Ca₂SnS₃O (space group No. 26) was studied in GAM (remark: doubtful: it includes the strain energy of another functional's geometry), where its formation energy per atom equals -1.24 eV atom⁻¹.

A tin dopant on a silicon site (site 3 of 3) in Y₂Ir₃PtSi₄ (space group No. 21) (substitution level 1/12) was studied in r2SCAN, where its energy of substitution equals 1.53 eV.

A neutral cobalt-on-platinum antisite defect in Fe₂CoPtB₂ (space group No. 42) (36-atom supercell, elemental reference states) was studied in PET-OMat-S (machine-learned potential), where its ΔEf equals -0.62 eV.

Fe3B4 (space group Immm) was studied in r2SCAN (remark: doubtful: it includes the strain energy of another functional's geometry), where its formation energy per atom equals -0.14 eV atom⁻¹.